Within HSE, a H(i) center in 3C-carborundum [#216] (in its lowest form at each charge) (remark: not checked against measurements) is found to have a relaxation volume ΔV_rel of the +1 charge state, Fermi energy at the valence band edge of 1.8 Å3, a relaxation volume of the defect with charge +1, electron chemical potential at the CBM of 1.4 Å3, a (dE_f/dε_∥)_min over orientations, (001) biaxial strain, tension positive, q = +1, E_F = E_VBM of -48 meV/%, a (dE_f/dε_∥)_max over orientations, (001) biaxial strain, tension positive, q = +1, E_F = E_VBM of -29 meV/%, a dE_f/dε for uniaxial stress ∥ [110] (ε > 0 in tension, q = +1, E_F = E_VBM, min. over orientations) of -45 meV/% and a max. dE_f/dε over orientations (uniaxial stress ∥ [110], tensile ε > 0, q = +1, E_F = E_VBM) of 3 meV/%.
RuO4 adsorbed on α-cristobalite SiO2(101) with 4.9 NH2 per nm² (1.63 nm² cell) was studied in transition-state theory on ωB97M-V//r2SCAN+rVV10 (remark: not checked against measurements; the slab has a lower form; the surface is metastable, as it has a lower form), where its log10 of the molecular desorption rate constant in s⁻¹ at 150 °C equals 12.4.